Q: What does RPBE + transition-state theory with a kT/h prefactor give for a regular In-O bond near the interface of amorphous Al2O3 on amorphous In3GaZn2O8 (1.7 Å into the amorphous In3GaZn2O8 from interface 1, total charge 0, reaction: In-O + H2 → In-H + H-O) (remark: one path at one site in one model; may include a change elsewhere in the stack; no saddle lies above both ends; not checked against measurements)?
A: The log10(kf/s⁻¹) with zero-point energy correction at 125 °C is 6.2 and the log10(kf/s⁻¹) with zero-point energy correction at 400 °C is 9.1.

Task: estimate the LDA result for Si-doped wurtzite GaN with Si on 18.8% of cation sites and charge-compensating vacancies on 6.25% of cation sites (no applied stress, one SQS realization with cell contents Ga36Si9N48, uniformly poled (one domain)) (remark: not checked against measurements).
Answer: C11 345 GPa, C12 126 GPa, C13 92 GPa, C33 375 GPa and C44 93 GPa

Q: What does LDA give for Al-substituted rutile TiO2 (12-f.u. supercell, 2 Al_Ti, 1 oxygen vacancy) (one quasi-random cell, stress-free, space group P1, the ideal rutile cell's axes a ≤ b, single domain at 0 K and fixed strain) (remark: the same calculation in r2SCAN+rVV10 missed its lab check; the cell is polar, so this may be a frozen ferroelectric's response; undoped rutile TiO2 comes out much too soft)?
A: The orientationally averaged static dielectric constant is 125, the a-axis static dielectric constant is 120, the εb(0) is 118 and the εc(0) is 138.

Task: estimate the r2SCAN result for a Ga atom (neighbours O at 1.81, 1.84, 1.88 and 1.89 Å; nearest metal In at 3.01 Å; 1.97 Å from the defect) at an O vacancy (charge +1; the missing O was bonded to 3 Ga; nearest metals Ga at 1.9 Å, Ga at 2.0 Å, Ga at 2.5 Å, In at 3.2 Å and Ga at 3.3 Å) in amorphous oxide of In and Ga in the atomic ratio 1:2 (remark: not checked against measurements; a learned potential made the glass; it may ionize in a larger cell; this method's Ga and In couplings were 30 to 70% too small in two measured radicals; the isotropic part lacks core polarization; this form is never the stable one in HSE06).
Answer: isotropic hyperfine coupling a_iso of gallium-69 125 MHz, principal hyperfine parameter Aii(⁶⁹Ga), smallest by absolute value 119 MHz, ⁶⁹Ga hyperfine principal value (intermediate in magnitude) 120 MHz and largest-magnitude principal value of the ⁶⁹Ga hyperfine tensor 137 MHz

Task: estimate the HSE06 on r2SCAN geometries result for an O atom (bonded to 2 Ga and 1 Zn; 2.75 Å from the defect) at an O vacancy holding two H (charge +2; as one H on metal and a hydroxyl; the missing O was bonded to 1 Ga and 2 Zn; nearest metals Ga at 1.8 Å, Zn at 2.5 Å, Zn at 2.8 Å, In at 3.1 Å and Ga at 3.7 Å) in low-density non-crystalline InGaZnO4 (mass density 4.75 g/cm³) (remark: such values missed their lab check; a learned potential made the glass).
Answer: ¹⁷O quadrupolar coupling constant C_Q 5.74 MHz

Task: estimate the ωB97X-D3(BJ) result for the product complex of the gas-phase protolysis InF3 + HCl → InClF2 + HF (singlet).
Answer: scissile In–F bond distance 2.30 Å, Mayer bond order for the indium–fluorine bond that undergoes cleavage in the reaction 0.28, scissile H–Cl bond distance 3.92 Å, Mayer bond order for the hydrogen–chlorine bond that undergoes cleavage in the reaction 0.00, In-Cl bond distance (bond that forms during the reaction) 2.27 Å and Mayer bond order (MBO) of the In–Cl bond created during the reaction 1.09

Task: estimate the transition-state theory on RPBE with r2SCAN+rVV10's prefactor result for a single Rh adatom at a close-packed step on the Cu(100) surface (remark: the same calculation in r2SCAN+rVV10 missed its lab check on barriers; the adatom is metastable, as it's lower once it enters or rearranges the surface).
Answer: periphery-diffusion hopping rate per path along the foot of the step at 25 °C 190000 s⁻¹, periphery-diffusion hopping rate per path along the foot of the step at 100 °C 5.4e+06 s⁻¹, periphery-diffusion hopping rate per path along the foot of the step at 250 °C 2.5e+08 s⁻¹ and periphery-diffusion hopping rate per path along the foot of the step at 400 °C 2.1e+09 s⁻¹

Task: estimate the PBEsol ΔSCF on r2SCAN+rVV10 geometries result for a C atom (in C2H5S; bonded to 2 H, C and S) of the adsorbed product of the step OH* + EtSH → SEt* + H2O on amorphous SiO2 with a surface OH density of 4.1 nm⁻² (0.69 nm⁻² coverage) (remark: its lab check passed, but had no case like this; one small patch, and a learned potential made the glass; the surface is metastable, as it has a lower form; the product may have lower forms).
Answer: C 1s BE (vs. E_vac of the adsorbate-free surface, one-point calibration to experiment) 291.16 eV

Q: What does r2SCAN ΔSCF give for a Ga atom (with a share of the trapped electrons; neighbours O at 1.90, 1.95 and 2.06 Å; nearest metal Ga at 2.63 Å; 1.64 Å from the defect) at an O vacancy (charge 0; the missing O was bonded to 2 Ga; nearest metals Ga at 1.3 Å, Ga at 1.6 Å, Ga at 3.0 Å, Ga at 3.5 Å and Ga at 3.7 Å) in amorphous Ga2O3 (remark: not checked against measurements; a learned potential made the glass; includes a lasting rearrangement of the glass)?
A: The Ga 2p core-level binding energy shift relative to the Ga average in the defect-free film is 0.24 eV.

Task: estimate the r2SCAN on r2SCAN+rVV10 geometries result for the reaction Si-O + NH3 → Si-NH2 + H-O of one molecule with one Si-O bond in amorphous SiO_x (x = 1.75) in a supercell of composition Si40O70 (lowest among the bonds of this kind examined) (remark: the same calculation in r2SCAN+rVV10 missed its lab check on reaction energies; the glass is a bond-switching model).
Answer: reaction energy relative to the gas-phase molecule and the pristine glass (negative = exothermic) 0.00 eV

Task: estimate the transition-state theory on r2SCAN+rVV10 result for the reaction Ru(acac)2(CO)2 → Ru(acac)(CO)2* + acac* (Ru(acac)2(CO)2 = bis(acetylacetonato)dicarbonylruthenium) at a full inhibitor layer of (dimethylamino)trimethylsilane (bound by SiMe3(NMe2) → SiC5H14N* + ½ H2; 1.9 per nm²) on bare Ru(0001) (1.57 nm² cell, gas at 10 Pa) (remark: not checked against measurements; from a constrained structure, not a true saddle; the inhibitors move aside, over an unknown barrier; the product can fall back, so it assumes a further step that takes 1 s; with estimated vibrations).
Answer: common logarithm of the net per-site reaction rate in s⁻¹ at 150 °C, competition from other reactions ignored -8.5, common logarithm of the net per-site reaction rate in s⁻¹ at 250 °C, competition from other reactions ignored -7.5 and common logarithm of the net per-site reaction rate in s⁻¹ at 350 °C, competition from other reactions ignored -8.8

Task: estimate the B2GP-PLYP-D3(BJ)//ωB97X-D3(BJ) result for the gas-phase ion-pair formation e⁻ + SiH(OMe)2 → Si(OMe)2⁺ + H⁻ + e⁻ (remark: not checked against measurements).
Answer: thermochemical threshold at 0 K 9.61 eV

Task: estimate the r2SCAN + a Boltzmann size-effect model result for Cu3Al [Pmmn] ((100) top surface, current along [001], single crystal with fully diffuse surfaces, with the a axis shorter than b) (remark: not checked against measurements; its bulk resistivity comes from a calculation that missed its lab check).
Answer: resistivity at 295 K for a film thickness of 5 nm 13.5 μΩ·cm, resistivity at 295 K for a film thickness of 10 nm 9.72 μΩ·cm and resistivity at 295 K for a film thickness of 20 nm 7.53 μΩ·cm

Task: estimate the r2SCAN+rVV10 result for aluminum and tantalum co-doped tetragonal-phase Hf0.5Zr0.5O2 (P42/nmc), at 6.25% and 6.25% of cation sites, respectively (unstressed, disorder represented by a single Hf14Zr14Al2Ta2O64 quasirandom cell) (remark: the tetragonal cell is distorted, and is tetragonal only on average).
Answer: Z*(Al), mean 3.25 e, Z*(Hf), mean 5.23 e, Z*(Zr), mean 5.31 e, Z*(Ta), mean 6.15 e and Z*(O), mean -2.60 e

Task: estimate the PBEsol on r2SCAN geometries result for substitutional Co on the N site in Ti2CN [I4_1/amd] (chemically ordered alloy) (remark: not checked against measurements).
Answer: heat of solution of cobalt (references: bulk Co, N2) 6.19 eV

Task: estimate the harmonic transition-state theory on RPBE//rev-vdW-DF2 result for CH3CHC_ads → CH2CHC_ads + H_ads on silicon-terminated NiSi2(111).
Answer: lg(k_fwd/s⁻¹) at 200 °C 3.2, lg(k_fwd/s⁻¹) at 300 °C 5.0, lg(k_fwd/s⁻¹) at 400 °C 6.2 and log10 of the site-normalized backward rate constant in s⁻¹ at unit coverages, 300 °C 5.2

Task: estimate the scalar-relativistic r2SCAN result for a pair of neutral Mg and Ge atoms in vacuum (lowest electronic state found, positive when Ge carries the partial positive charge).
Answer: μ at 0.5 Å separation 1.34 D, μ at 0.6 Å separation 0.65 D, μ at 0.7 Å separation -2.81 D, μ at 0.8 Å separation -3.02 D, μ at 0.9 Å separation -0.84 D and μ at 1 Å separation -1.05 D

Task: estimate the HSE06 on r2SCAN geometries result for an H atom (of a hydroxyl; nearest O at 0.991 and 1.62 Å; its O has Zn at 1.93 Å (which has 4 O), Ga at 1.99 Å (5 O)) at interstitial H (charge -1; as a hydroxyl; nearest metals Zn at 2.3 Å, Zn at 2.3 Å, Ga at 2.5 Å, Ga at 2.8 Å and In at 3.0 Å) in amorphous In-Ga-Zn oxide (In:Ga:Zn = 1:1:2) (remark: such values missed their lab check, which had only other elements; a learned potential made the glass; metals trap two of the electrons, and in HSE06 such forms are almost never as stable as charge +1).
Answer: nuclear quadrupole coupling constant C_Q of ²H 0.208 MHz and quadrupole asymmetry parameter η 0.05

Task: estimate the ωB97M-V//r2SCAN+rVV10 result for the etch step (*N)3Si(NH2) + HF(g) + HF(g) → (*N)2SiF(NH2) + *NH + HF(g) (HF breaking the Si-N back bond, with a second HF as the proton's relay) on amorphous Si3N4 with 4.3 NH2 and 4.3 NH per nm² (at a site where one Si atom starts bonded to N at 1.73, N at 1.73, N at 1.79, N at 1.79 Å, 1.16 nm² cell) (remark: not checked against measurements; its edge-sharing tetrahedra may be unusually reactive; one patch of a glass that a learned potential made; one site of one small amorphous model; the surface is metastable, as it has a lower form).
Answer: ΔE_rxn (separated reactants → separated products) -1.95 eV, energy of reaction from the isolated reactants to the adsorbed products, without desorption -2.69 eV and product desorption energy 0.74 eV

Q: What does RPBE give for S_Co at the coincidence interface of B20 CoSi(001) with O-terminated α-quartz SiO2(0001) (A = 1.54 nm² per solute, coincidence lattice of 8:7 surface meshes, azimuthal rotation 0°, SiO2 strained by 2.9% and 1.8%) (remark: not checked against measurements; an idealized interface, with no sites tried inside the SiO2; the partner has distorted; the host has moments that may be an artifact; the interface was relaxed in a higher electronic state; the solute relaxes over 1 Å off that site)?
A: The E_seg at the most stable segregation site, relative to a substitutional site in bulk CoSi (negative if bound) is -5.26 eV.

Q: What does LAK on r2SCAN geometries give for an H atom (of a hydroxyl; nearest O at 0.969 and 2.16 Å; its O has Ga at 2.07 Å (which has 5 O), In at 2.27 Å (5 O), In at 2.35 Å (6 O)) at interstitial H (charge -1; as a hydroxyl; nearest metals Ga at 2.4 Å, In at 2.6 Å, In at 2.7 Å, In at 3.2 Å and In at 3.2 Å) in amorphous multicomponent oxide with In, Ga and Zn cations in a mole ratio of 2:2:1 (remark: such values missed their lab check, which had only other elements; a learned potential made the glass; metals trap two of the electrons, and in HSE06 such forms are almost never as stable as charge +1; includes a lasting rearrangement of the glass)?
A: The nuclear quadrupole coupling constant C_Q of ²H is 0.289 MHz and the quadrupole asymmetry parameter η is 0.05.

Task: estimate the r2SCAN-D4/SMD//B3LYP-D4 result for the aqueous cleavage of the Ga-N bond of [Ga(OH)3-NH2]⁻ (a cluster model of GaN in an alkali) by H2O2 (keeping its O-O bond) (3 additional explicit water molecules, 1 M etchant, pathway in which the metal first binds the incoming group) (remark: this method missed its lab check; includes the metal's uptake of water; the metal may hold too few waters).
Answer: Gibbs energy change ΔG for forming the prereaction complex from the separated reactants at 25 °C -54.0 kJ mol⁻¹, G_rel of the 1st TS (forming Ga–O bond, 25 °C, zero at separated reactants) -24.3 kJ mol⁻¹, ΔG(separated reactants → intermediate) at 25 °C, with the bond still intact and a new ligand other than water on the metal -55.3 kJ mol⁻¹, G(TS2) − G(separated reactants) for the Ga–N bond-breaking step at 25 °C -35.6 kJ mol⁻¹ and G_rel of the product complex (25 °C, reference: infinitely separated reactants) -55.8 kJ mol⁻¹

Task: estimate the scalar-relativistic r2SCAN result for an isolated pair of neutral O and Ca atoms (lowest electronic state found, spin-unrestricted).
Answer: ⟨S^2⟩ at 0.35 Å separation 1.00, ⟨S^2⟩ at 0.4 Å separation 1.00, ⟨S^2⟩ at 0.45 Å separation 1.00, ⟨S^2⟩ at 0.5 Å separation 2.00, ⟨S^2⟩ at 0.6 Å separation 2.00 and ⟨S^2⟩ at 0.7 Å separation 0.35

Q: What does HSE06-D3(BJ)//r2SCAN+rVV10 with a ωB97M-V cluster correction give for the reaction SiH3CH3(g) + H* → SiH2CH3* + H2(g) (exchange with a surface group; the two bonds swap partners) at a surface Si atom on H-covered Si(001)-2×1 (2.36 nm² cell) (remark: not checked against measurements)?
A: The E_ads before reaction (negative = bound) is -0.31 eV, the ΔE_rxn (separated reactants → separated products) is -0.15 eV, the E(adsorbed products before desorption) − E(separated reactants) is -0.21 eV and the desorption energy of the gas-phase product is 0.06 eV.